DFT results

Within HSE06 hybrid DFT, orthorhombic magnesium aluminum gallium selenide MgAlGaSe₄ in P222 (SL with (m, n) = (1, 1)) is found to have a mean distance from Ga to its 4 nearest neighbours of 2.433 Å.
Within HSE06 hybrid DFT, orthorhombic aluminum gallium telluride AlGaTe₃ in Imm2 (SL with (m, n) = (1, 1)) is found to have a mean distance from Ga to its 4 nearest neighbours of 2.649 Å.